Computed values

DFT-r2SCAN predicts that AlFeBaLi2As3 in Pmmn, No. 59 has a bulk modulus K of 53 GPa.

DFT-r2SCAN gives Sc4TiMn2Ni in R-3m a bulk modulus K of 74 GPa.

r²SCAN+rVV10 predicts that Zn2BeIn4Te9 in C2 has a bulk modulus K of 34 GPa.

r²SCAN+rVV10 gives SrAlO5As in C2/c, No. 15 a bulk modulus K of 126 GPa.

DFT-r2SCAN gives Sc3CaO5 in Cmcm, No. 63 a bulk modulus K of 165 GPa.

DFT-r2SCAN gives FeLaSi2 in Cmcm, No. 63 a bulk modulus K of 96 GPa.

r²SCAN+U+rVV10 gives MoCs2OCl5 in Cmcm, No. 63 a bulk modulus K of 19 GPa.

r²SCAN+rVV10 gives CuMoAsS in R3m, No. 160 a bulk modulus K of 132 GPa.

DFT-r2SCAN gives CuPtNi4 in Amm2, No. 38 a bulk modulus K of 212 GPa.

DFT-r2SCAN predicts that La3RuGe2 in Pnma has a bulk modulus K of 56 GPa.

DFT-r2SCAN predicts that Ni2Sr3LiN3 in Cccm, No. 66 has a bulk modulus K of 77 GPa.

r²SCAN+U predicts that NiAs2O4 in P4_2/mbc, No. 135 has a bulk modulus K of 72 GPa.

r²SCAN+rVV10 predicts that MgSn18S41 in P1 has a bulk modulus K of 22 GPa.

DFT-r2SCAN gives Fe4GeO8 in R3m, No. 160 a bulk modulus K of 171 GPa.

DFT-r2SCAN predicts that CuPd2IrMn2 in P4/mmm, No. 123 has a bulk modulus K of 169 GPa.

DFT-r2SCAN gives Cr4ScLuSi4 in C2/m, No. 12 a bulk modulus K of 105 GPa.

r²SCAN+U predicts that CeClF in P42/mmc has a bulk modulus K of 37 GPa.

DFT-r2SCAN predicts that Mg3Co2Ru in P-3m1 has a bulk modulus K of 87 GPa.

r²SCAN+rVV10 gives CdNa2OF2 in I4/mmm, No. 139 a bulk modulus K of 84 GPa.

DFT-r2SCAN gives Li3MoO5H in P-1, No. 2 a bulk modulus K of 63 GPa.

DFT-r2SCAN gives Ta5Re2Os8Al5 in I4/m a bulk modulus K of 286 GPa.

DFT-r2SCAN gives Nb6WBi in Pm-3 a bulk modulus K of 184 GPa.

r²SCAN+U predicts that ZnFeO5P in C2/c, No. 15 has a bulk modulus K of 162 GPa.

DFT-r2SCAN gives T2-Al2MgC2 a bulk modulus K of 144 GPa.

DFT-r2SCAN predicts that W2V3CoTe12 in P3m1, No. 156 has a bulk modulus K of 28 GPa.

DFT-r2SCAN predicts that Mn2Mo3C in P4_132, No. 213 has a bulk modulus K of 212 GPa.

DFT-r2SCAN gives Ni3Pd13Te2 in P321 a bulk modulus K of 156 GPa.

r²SCAN+U gives orthorhombic W3Al2O12 a bulk modulus K of 53 GPa.

DFT-r2SCAN predicts that Ni3Mg5O8 in I4/mmm, No. 139 has a bulk modulus K of 180 GPa.

DFT-r2SCAN predicts that AlMn3K2Ge4 in P4/nmm, No. 129 has a bulk modulus K of 51 GPa.

r²SCAN+rVV10 predicts that AgGaTeI2 in Cm has a bulk modulus K of 23 GPa.

r²SCAN+rVV10 gives Mg4CaTe5 in I-4, No. 82 a bulk modulus K of 36 GPa.